First-principles data

A Zn atom (bonded to 5 O at 1.99 to 2.21 Å) in a-InGaZnO4 (cooling rate 270 K/ps) (defect-free, quenched sample 2) was studied in r²SCAN with semicore states (remark: such values missed their lab check; a learned potential made the glass), where its ⁶⁷Zn C_Q equals -19.7 MHz.